First-principles data

Crystal, Space group, Functional, Result
Ba16Sr7PtU8O48, I4/mmm, DFT-PBEsol, density 6.81 g/cm³
InSn4Sb, P3m1, DFT-PBEsol, volume 34.6 Å³ per atom
Zr15WO9N16, R3, DFT-PBEsol, bulk modulus 203 GPa
LaB3O6, R-3c, hybrid DFT (HSE06), calculated least direct gap 7.28 eV